When C14H10FNOS (P-1) is calculated with r2SCAN+rVV10 shifted to the HSE06 gap, the computed absorption edge offset above E<sub>g</sub> is 0.06 eV, the direct absorption edge (α = 10 μm⁻¹) is 3.56 eV, the absorption coefficient at 589 nm from direct transitions is 0.00 per μm and the theoretical maximum power conversion efficiency of a 0.5 μm thick solar cell from direct absorption is 1.6 %. When H$_7$MnNa$_3$ (Fmm2) is calculated with DFT-r2SCAN, the ΔE to next VB (same spin) is 0.72 eV. When Hf<sub>2</sub>NiIr (P2<sub>1</sub>/m) is calculated with DFT-r2SCAN, the distance between the nearest hafnium and nickel atoms is 2.65 angstrom and the distance between the nearest hafnium and iridium atoms is 2.71 angstrom. We ran DFT-r2SCAN on Y<sub>3</sub>Rh<sub>4</sub>In (P4/mmm) and found that its average volume per atom is 18.9 Å³/atom.